crystal & space group & system & method & remark & defect formation enthalpy ΔHf [eV] \\
\hline
Ni2HfB2 & I4/mmm, No. 139 & neutral antisite Ni on the B sublattice (Ni_B), 25-atom cell, from the pure elements & PET-OMat-S (machine-learned potential) & - & 1.40 \\
In2Sc6N & Fm-3m, No. 225 & neutral interstitial H (H_i), 36-atom cell, from the pure elements & PBEsol & - & -0.84 \\
ZnCoSc & P31m, No. 157 & neutral vacant Sc site (Va_Sc), 27-atom cell, from the pure elements & HSE06 & doubtful: it includes the strain energy of another functional's geometry & -4.43 \\
Ba2GeTe5 & Cm, No. 8 & neutral vacant Ge site (Va_Ge), 32-atom cell, from the pure elements & SevenNet-0 (machine-learned potential) & - & 0.61 \\
SnPb2MgS4 & P-1, No. 2 & neutral vacant Pb site (Va_Pb), 32-atom cell, from the pure elements & PBEsol & - & 1.28 \\
Al2FeMn & Cmcm, No. 63 & neutral vacant Mn site (Va_Mn), 32-atom cell, from the pure elements & r2SCAN & doubtful & -0.83 \\
Ag3VSe4 & P-43m & neutral Ag vacancy, 32-atom cell, from the pure elements & r2SCAN & - & 0.57 \\
AlGa6PAs6 & R3m, No. 160 & neutral vacant Ga site (Va_Ga) (site 3 of 6), 42-atom cell, from the pure elements & HSE06 & doubtful: it includes the strain energy of another functional's geometry & 4.33 \\
La6Sb3As2Te & C2/m & neutral As vacancy, 36-atom cell, from the pure elements & PBEsol & - & 3.71 \\
Al2Ta2Ti3C3 & R3m, No. 160 & neutral vacant Ti site (Va_Ti) (site 2 of 3), 40-atom cell, from the pure elements & PBEsol & - & 5.10 \\
PtAl3 & Cmcm & neutral Al vacancy (3-fold site), 32-atom cell, Al-rich & PBEsol & - & 1.51 \\
Hf4SiC2 & P21/m, No. 11 & neutral vacant Hf site (Va_Hf) (3-fold site), 28-atom cell, from the pure elements & r2SCAN & - & 4.85 \\
Ga2InB2Sb5 & Cm, No. 8 & neutral antisite Sb on the B sublattice (Sb_B) (site 2 of 2), 30-atom cell, from the pure elements & PBEsol & - & -0.58 \\
MoNbO4 & I-4m2, No. 119 & neutral vacant Nb site (Va_Nb), 30-atom cell, from the pure elements & PBEsol & - & 4.35 \\
In4Ag9 & P-43m, No. 215 & neutral native Ag interstitial (Ag_i), 52-atom cell, Ag-rich & r2SCAN & doubtful & 1.35 \\
Th2NAsO & P3m1, No. 156 & neutral vacant Th site (Va_Th) (next to 1 N and 3 O), 30-atom cell, from the pure elements & PBEsol & - & 7.61 \\
Zr2N & P-3m1, No. 164 & neutral vacant Zr site (Va_Zr), 27-atom cell, N-rich & PET-MAD-S 1.6 (machine-learned potential) & - & 0.90 \\
GaAu2LaSi & P4/nmm, No. 129 & neutral vacant Si site (Va_Si), 40-atom cell, from the pure elements & HSE06 & doubtful: it includes the strain energy of another functional's geometry & 1.80 \\
CaVB4 & P6/mmm & neutral B vacancy, 24-atom cell, from the pure elements & HSE06 & doubtful: it includes the strain energy of another functional's geometry & 2.86 \\
W2N & P63/mmc & neutral N vacancy, 24-atom cell, W-rich & PET-OMat-S (machine-learned potential) & - & 2.02 \\
SnPtMg & F-43m, No. 216 & neutral vacant Sn site (Va_Sn), 24-atom cell, from the pure elements & rMS-RPBEl & doubtful & 2.87 \\
AlIn6As2Sb5 & Cm, No. 8 & neutral antisite Sb on the In sublattice (Sb_In) (site 5 of 6), 42-atom cell, from the pure elements & r2SCAN+D3(BJ) & doubtful: it includes the strain energy of another functional's geometry & 1.72 \\
BiY4As2Se & P2/m, No. 10 & neutral vacant As site (Va_As) (site 2 of 2), 32-atom cell, from the pure elements & PET-OMat-S (machine-learned potential) & - & 3.81 \\
ZrWMo2S8 & P3m1 & neutral Mo vacancy (site 1 of 2), 36-atom cell, from the pure elements & r2SCAN+rVV10 & doubtful: the cells may differ in a second way, such as a distortion that only some of them made, so their differences needn't come from the stated change & 6.14 \\